compound & system & theory & remark & log10 of the rate of crossing the barrier in s⁻¹ (from the gas at 1 Torr, per free site, 25 °C) & log10 of the rate of crossing the barrier in s⁻¹ (from the gas at 1 Torr, per free site, 250 °C) & log10 of the rate of crossing the barrier in s⁻¹ (from the gas at 1 Torr, per free site, 600 °C) & log10 of the rate constant of crossing the barrier in s⁻¹ (from the adsorbed state, 25 °C) \\
\hline
(2×1)-reconstructed Si(100) carrying one H on every dimer atom & etch step (*Si)2(*SiH)SiH + CF2(g) → (*Si)2SiH-CF2-*SiH (CF2 inserting into the Si-Si dimer bond), 1.18 nm² cell & transition-state theory on HSE06-D3(BJ)//r2SCAN+rVV10 with a CCSD(T) cluster correction & r2SCAN+rVV10 missed its lab check on barriers & -11.9 & -6.2 & -3.0 & -3.4 \\